Within r²SCAN+U, Sr2Cr2F10·H2O [Cmce] is found to have a magnetic moment of 0.0 μB per atom.